First-principles data

Task: estimate the PBEsol ΔSCF on r2SCAN+rVV10 geometries result for a surface Hf atom (bonded to 6 O, and to Cl of the adsorbate; 1.8 Å below the adsorbate-free surface's top heavy atom) beside the adsorbed product of the step O-H* + VOCl3 → O-VOCl2* + HCl on OH-terminated m-HfO2(-111) (terminal OH: 2.3 nm⁻², bridging OH: 2.3 nm⁻²) (adsorbed at a surface density of 0.76 × 10¹⁴ per cm²) (remark: its lab check passed, but had no case like this; the product may have lower forms; less sure for a transition metal in a compound).
Answer: XPS chemical shift of Hf 4f7/2 from the substrate component 0.07 eV